Simulation summary

Ni4Co3In3 in P2/m by DFT (PBEsol) → average DOS within approximately ±0.4 eV of the Fermi level 1.247 states/eV per atom, spin polarization around the Fermi energy -56.36 %, largest atomic spin magnetic moment 1.838 μB
NbMo3S4Se4 in Pmm2, substitutional chlorine impurity at the sulfur site (next to 3 Mo), 1 in every 16 substituted by HSE06+D3(BJ) → average DOS within approximately ±0.4 eV of the Fermi level 0.200 states/eV per atom
V2Pd in Fd-3m, neutral V-on-Pd antisite, 24-atom cell by AM05 → average DOS within approximately ±0.4 eV of the Fermi level 0.950 states/eV per atom
Eu4Zn7CuGa8 in I-42m by hybrid DFT (HSE06) (remark: not the ground state; doubtful) → average DOS within approximately ±0.4 eV of the Fermi level 0.346 states/eV per atom
TaWGe in P31m, V substituting for Ta, 1 in 9 by r²SCAN+SOC → average DOS within approximately ±0.4 eV of the Fermi level 0.398 states/eV per atom
Ir2AuSi2 in I4/mmm, substitutional antimony impurity at the silicon site, 1 in every 18 substituted by DFT (PBEsol) → average DOS within approximately ±0.4 eV of the Fermi level 0.203 states/eV per atom
A15 V3Ge, neutral germanium vacancy, calculated in a cell of 32 atoms by DFT (LDA) → average DOS within approximately ±0.4 eV of the Fermi level 1.373 states/eV per atom
Hg2NbF6 in P-31m by HSE12s → average DOS within approximately ±0.4 eV of the Fermi level 0.079 states/eV per atom
Pd4Ni2Pt3 in Fmm2 by vdW-DF-cx → average DOS within approximately ±0.4 eV of the Fermi level 1.559 states/eV per atom, spin polarization around the Fermi energy -28.33 %, largest atomic spin magnetic moment 0.791 μB
Ti4AgCu3Al4 in Amm2, neutral aluminum on the titanium site (next to 1 Ag, 5 Al, 6 Cu and 4 Ti), calculated in a cell of 36 atoms by HSE12 → average DOS within approximately ±0.4 eV of the Fermi level 0.326 states/eV per atom, spin polarization around the Fermi energy 5.02 %, largest atomic spin magnetic moment 1.328 μB
Ga2SnBi2 in I4/mmm by DFT (r2SCAN) → average DOS within approximately ±0.4 eV of the Fermi level 0.503 states/eV per atom
CrAl in P4/nmm, neutral chromium vacancy, calculated in a cell of 32 atoms by DFT (r2SCAN) (remark: doubtful: the cells may be in different spin or electronic states, so their differences needn't come from the stated change) → average DOS within approximately ±0.4 eV of the Fermi level 0.402 states/eV per atom
IrO3 in R-3c, neutral interstitial oxygen, calculated in a cell of 32 atoms by DFT (PBEsol) → average DOS within approximately ±0.4 eV of the Fermi level 0.542 states/eV per atom
Ti4InSnC2 in P-6m2, neutral titanium on the indium site, calculated in a cell of 32 atoms by DFT (r2SCAN) → average DOS within approximately ±0.4 eV of the Fermi level 0.515 states/eV per atom
BaPtBi3 in P1 by vdW-DF3-opt1 → average DOS within approximately ±0.4 eV of the Fermi level 0.502 states/eV per atom
HfIrCuAl in F-43m by BLYP → average DOS within approximately ±0.4 eV of the Fermi level 0.559 states/eV per atom